DFT results

Compound & System & Method & Remark & Result \\
\hline
As in place of one Rh atom 3.3 Å below the Si-terminated MnP-type RhSi(011) surface & axes b < a < c & rev-vdW-DF2 & this method missed its lab check on pure metals; a whole plane shifted sideways, so it may depend on the slab's size & substitutional impurity formation energy (μ_As set by gaseous AsH3 minus 3/2 H2, μ_Rh by bulk solid Rh) 2.11 eV \\
substitutional I at the Rh site 0.2 Å below the Al/Rh-terminated RhAl(110) surface & off-site relaxation of I & BEEF-vdW on rescaled rev-vdW-DF2 geometries & the same calculation in rev-vdW-DF2 missed its lab check on pure metals & substitution energy of I for Rh (I referenced to gas-phase HI minus ½ H2, Rh to solid Rh) 0.01 eV; segregation energy ΔE_seg referenced to a like site 4.3 Å beneath the surface (negative values favour this site) -7.05 eV \\